Calculated properties

With LAK on r²SCAN geometries, we obtain for an O atom (bonded to 4 In; 2.91 Å from the defect) at interstitial H (charge +1; as a hydroxyl; nearest metals Zn at 2.4 Å, Zn at 2.4 Å, In at 2.5 Å, In at 2.6 Å and In at 2.7 Å) in amorphous mixed oxide of indium, gallium and zinc in the atomic proportions 2:1:3 (remark: such values missed their lab check; a learned potential made the glass) a ¹⁷O quadrupole coupling C_Q (eQV_zz/h) of -0.80 MHz.
Calculations on an O atom (bonded to 1 In and 4 Zn; to 4 Zn without the defect; 2.58 Å from the defect) at interstitial H (charge -1; as H on metal; nearest metals Zn at 1.5 Å, Zn at 1.8 Å, Zn at 2.1 Å, Zn at 2.7 Å and Zn at 3.1 Å) in amorphous indium zinc oxide with an atomic In:Zn ratio of 1:3 with LAK on r²SCAN geometries (remark: such values missed their lab check; a learned potential made the glass; usually not the lowest form at this charge) yield a ¹⁷O quadrupole coupling C_Q (eQV_zz/h) of 2.47 MHz.
Calculations on an O atom (bonded to 2 In and 1 Ga; 1.99 Å from the defect) at interstitial H (charge -1; as a hydroxyl; nearest metals Ga at 2.6 Å, In at 2.7 Å, In at 2.7 Å, In at 2.8 Å and Ga at 3.0 Å) in amorphous indium gallium oxide with an atomic In:Ga ratio of 2:1 with DFT (r2SCAN) (remark: such values missed their lab check; a learned potential made the glass; it may ionize in a larger cell; metals trap two of the electrons, and in HSE06 such forms are almost never as stable as charge +1; the sign means little, as η is near 1) yield a ¹⁷O quadrupole coupling C_Q (eQV_zz/h) of -3.85 MHz and a ηQ of 0.98.
Calculations on an O atom (bonded to 2 In and 2 Ga at 1.91 to 2.17 Å) in amorphous indium gallium oxide with an atomic In:Ga ratio of 1:2 (quenched, defect-free, sample ID 4) with DFT (r2SCAN) (remark: such values missed their lab check; a learned potential made the glass) yield a ¹⁷O quadrupole coupling C_Q (eQV_zz/h) of -1.64 MHz and a ηQ of 0.46.
With HSE06 on r²SCAN geometries, we obtain for an O atom (bonded to 3 In and 1 Zn at 2.10 to 2.28 Å) in amorphous In-Zn oxide (In:Zn = 2:1) (defect-free, quenched sample 5) (remark: such values missed their lab check; a learned potential made the glass; the sign means little, as η is near 1) a ¹⁷O quadrupole coupling C_Q (eQV_zz/h) of -2.15 MHz.
Calculations on an O atom (bonded to 2 In, 1 Ga and 1 Zn at 1.94 to 2.30 Å) in amorphous In-Ga-Zn oxide (In:Ga:Zn = 4:1:1) (defect-free, quenched sample 7) with HSE06 on r²SCAN geometries (remark: such values missed their lab check; a learned potential made the glass) yield a ¹⁷O quadrupole coupling C_Q (eQV_zz/h) of 3.15 MHz.
Calculations on an O atom (bonded to 1 In and 3 Zn at 1.93 to 2.23 Å) in amorphous In-Zn oxide (In:Zn = 1:5) (defect-free, quenched sample 5) with DFT (r2SCAN) (remark: such values missed their lab check; a learned potential made the glass) yield a ¹⁷O quadrupole coupling C_Q (eQV_zz/h) of 1.86 MHz and a ηQ of 0.58.
Calculations on an O atom (bonded to 3 In and 1 Ga; 3.51 Å from the defect) at an O vacancy with one H 3.2 Å away (charge -1; as H on metal; the missing O was bonded to 3 In and 1 Ga; the metals nearest to the vacant site are Ga at 1.7 Å, In at 1.8 Å, In at 2.5 Å, Ga at 3.6 Å and Ga at 3.7 Å) in amorphous In-Ga oxide (In:Ga = 1:1) with HSE06 on r²SCAN geometries (remark: such values missed their lab check; a learned potential made the glass; metals trap two of the electrons, and in HSE06 such forms are almost never as stable as charge +1; the sign means little, as η is near 1) yield a ¹⁷O quadrupole coupling C_Q (eQV_zz/h) of 1.70 MHz.
With LAK on r²SCAN geometries, we obtain for an O atom (neighbours Ga at 1.80 Å (which has 4 O), Ga at 1.80 Å (4 O); 2.58 Å from the defect) at an O vacancy with one H 2.9 Å away (charge -1; as H on metal; the missing O was bonded to 3 Ga; the metals nearest to the vacant site are Ga at 1.5 Å, Ga at 1.6 Å, Ga at 2.1 Å, Ga at 3.1 Å and Ga at 3.5 Å) in amorphous Ga-Zn oxide (Ga:Zn = 5:1) (remark: such values missed their lab check; a learned potential made the glass; metals trap two of the electrons) a ¹⁷O quadrupole coupling C_Q (eQV_zz/h) of -6.38 MHz and a ηQ of 0.10.
With LAK on r²SCAN geometries, we obtain for an O atom (bonded to 3 In and 1 Ga; 2.92 Å from the defect) at an O vacancy holding one H (charge +1; as H on metal; the missing O was bonded to 2 In and 1 Ga; nearest metals In at 1.9 Å, In at 2.1 Å, Ga at 2.7 Å, Ga at 3.1 Å and Ga at 3.4 Å) in amorphous mixed oxide of indium, gallium and zinc in the atomic proportions 3:2:1 (remark: such values missed their lab check; a learned potential made the glass) a ¹⁷O quadrupole coupling C_Q (eQV_zz/h) of 2.88 MHz.
Calculations on an O atom (bonded to 2 In and 3 Zn; to 2 In and 4 Zn without the defect; 2.59 Å from the defect) at interstitial H (charge +1; as a hydroxyl; nearest metals Zn at 2.2 Å, In at 2.5 Å, Zn at 2.5 Å, In at 2.5 Å and In at 2.6 Å) in amorphous mixed oxide of indium, gallium and zinc in the atomic proportions 5:1:6 with DFT (r2SCAN) (remark: such values missed their lab check; a learned potential made the glass) yield a ¹⁷O quadrupole coupling C_Q (eQV_zz/h) of 2.97 MHz and a ηQ of 0.43.
Calculations on an O atom (bonded to 2 Ga and 1 Zn at 1.83 to 1.95 Å) in amorphous gallium zinc oxide with an atomic Ga:Zn ratio of 1:1 (quenched, defect-free, sample ID 5) with HSE06 on r²SCAN geometries (remark: such values missed their lab check; a learned potential made the glass) yield a ¹⁷O quadrupole coupling C_Q (eQV_zz/h) of 5.90 MHz.
Calculations on an O atom (bonded to 1 Ga and 2 Zn; 3.06 Å from the defect) at an O vacancy holding one H (charge -1; as H on metal; the missing O was bonded to 3 Ga; nearest metals Ga at 1.5 Å, Ga at 2.0 Å, Zn at 2.7 Å, Ga at 2.8 Å and Zn at 3.4 Å) in amorphous gallium zinc oxide with an atomic Ga:Zn ratio of 2:1 with LAK on r²SCAN geometries (remark: such values missed their lab check; a learned potential made the glass; metals trap two of the electrons) yield a ¹⁷O quadrupole coupling C_Q (eQV_zz/h) of 4.18 MHz.
Calculations on an O atom (bonded to 2 In and 2 Ga at 1.87 to 2.23 Å) in amorphous mixed oxide of indium, gallium and zinc in the atomic proportions 2:3:1 (quenched, defect-free, sample ID 6) with HSE06 on r²SCAN geometries (remark: such values missed their lab check; a learned potential made the glass) yield a ¹⁷O quadrupole coupling C_Q (eQV_zz/h) of 1.29 MHz.
Calculations on an O atom (bonded to 3 Ga; 2.96 Å from the defect) at interstitial H (charge -1; as H on metal; nearest metals Ga at 1.5 Å, Ga at 2.5 Å, Ga at 2.8 Å, Ga at 3.2 Å and Ga at 3.4 Å) in Ga2O3 in the amorphous state with LAK on r²SCAN geometries (remark: such values missed their lab check; a learned potential made the glass; usually not the lowest form at this charge) yield a ¹⁷O quadrupole coupling C_Q (eQV_zz/h) of 6.03 MHz.
With HSE06 on r²SCAN geometries, we obtain for an O atom (bonded to 2 In and 2 Ga; 3.61 Å from the defect) at an O vacancy with one H 4.0 Å away (charge +1; as H on metal; the missing O was bonded to 1 In and 2 Zn; the metals nearest to the vacant site are Zn at 1.8 Å, In at 2.2 Å, Zn at 2.3 Å, In at 2.8 Å and Ga at 3.1 Å) in non-crystalline InGaZnO4 formed by cooling at 270 kelvin per picosecond (remark: such values missed their lab check; a learned potential made the glass; includes a lasting rearrangement of the glass) a ¹⁷O quadrupole coupling C_Q (eQV_zz/h) of 1.81 MHz.